Computed values

| crystal | system | theory | remark | apparent activation energy relative to the separated reactants [eV] | activation energy from the adsorbed state [eV] |
|---|---|---|---|---|---|
| amorphous SiO2 with 4.1 OH per nm² | reaction [C2H3O2]* + Ti(NMe2)4 → NMe2* + [C2H3O2]Ti(NMe2)3 (Ti(NMe2)4 = tetrakis(dimethylamido)titanium) at a full inhibitor layer of acetic acid (bound by AcOH + OH* → C2H3O2* + H2O; 3.4 per nm²), less one molecule per cell,, 1.45 nm² cell | rev-vdW-DF2//r²SCAN+rVV10 | not checked against measurements; an unconfirmed saddle; one patch of a glass that a learned potential made; the slab has a lower form | 0.07 | 0.77 |